Calculated properties

With PET-OMAD-S (machine-learned potential), we obtain for a (10-11)-oriented rhombohedral Ga1 Mg3 surface (#166) (10.4 Å slab) (remark: doubtful: the cells may differ in a second way, such as a distortion that only some of them made, so their differences needn't come from the stated change) a surface energy γ of 0.61 J/m².
Calculations on the (010) surface of Hg3Se2Te (Cc) (6.7 Å film) with mBEEF (remark: doubtful: it includes the strain energy of another functional's geometry) yield a surface energy γ of 0.14 J/m².
With PET-OMat-S (machine-learned potential), we obtain for a (0 0 1)-oriented orthorhombic Al6 Rh5 Ru1 surface (#71) (6.3 Å slab) a surface energy γ of 1.91 J/m².
With HSE06 hybrid DFT, we obtain for a (0001)-oriented hexagonal Cd1 O1 surface (#176) (5.6 Å slab) a surface energy γ of 0.67 J/m². In experiments on Cd1 O1 (Fm-3m), the mean surface energy is 0.5 J/m² (rough surface enthalpy from heat of dissolution of powder, heat of solution calorimetry).
With r2SCAN meta-GGA, we obtain for the (001) surface of YbAuIn2 (Cmcm) (3.8 Å film) (remark: doubtful: it includes the strain energy of another functional's geometry) a surface energy γ of 1.01 J/m².
Calculations on a (1 0 1)-oriented tetragonal Al4 Ge2 Ni1 Sc2 surface (#139) (7.8 Å slab) with HSE06 hybrid DFT (remark: doubtful: it includes the strain energy of another functional's geometry) yield a surface energy γ of 1.34 J/m².
Calculations on the (11-20) surface of LiTiTe2 (P-3m1) (9.7 Å film) with MACE-MPA-0 (machine-learned potential) yield a surface energy γ of 0.36 J/m².
With r2SCAN meta-GGA, we obtain for a (10-10)-oriented hexagonal Ir1 Pt1 Ti1 surface (#194) (11.3 Å slab) a surface energy γ of 2.10 J/m².
Calculations on a (1 0 1)-oriented tetragonal In2 Mg1 Po4 surface (#121) (17.1 Å slab) with HSE06 hybrid DFT yield a surface energy γ of 0.29 J/m².
With r2SCAN meta-GGA, we obtain for a (1 0 0)-oriented tetragonal Mo3 Nb1 W1 surface (#107) (9.5 Å slab) a surface energy γ of 3.62 J/m².
Calculations on the (100) surface of PtPdZn4 (C2/m) (16.2 Å film) with HSE06 hybrid DFT (remark: doubtful: it includes the strain energy of another functional's geometry) yield a surface energy γ of 0.91 J/m².
With optB88-vdW, we obtain for a (11-20)-oriented hexagonal As1 Sr1 surface (#187) (9.6 Å slab) (remark: doubtful: it includes the strain energy of another functional's geometry) a surface energy γ of 0.93 J/m².
Calculations on the (010) surface of Ba2GeNAs (P21/m) (6.3 Å film) with r2SCAN meta-GGA yield a surface energy γ of 0.46 J/m².
Calculations on a (11-20)-oriented hexagonal In1 S2 Sc1 surface (#194) (7.3 Å slab) with AM05 (remark: doubtful: it includes the strain energy of another functional's geometry) yield a surface energy γ of 0.57 J/m².
With HISS, we obtain for a (10-10)-oriented hexagonal Ni2 W1 surface (#191) (10.5 Å slab) (remark: doubtful: it includes the strain energy of another functional's geometry) a surface energy γ of 2.84 J/m².
With r2SCAN meta-GGA, we obtain for a (1 0 0)-oriented tetragonal Co1 Ge1 Zr1 surface (#129) (13.3 Å slab) a surface energy γ of 2.13 J/m².